compound & space group & theory & net magnetic moment μ [μ_B/atom] \\
\hline
TiTaP2 (titanium tantalum phosphide) & No. 166 & DFT-r2SCAN & 0.00 \\
intermetallic Hf3AuGa & No. 31 & DFT-r2SCAN & 0.04 \\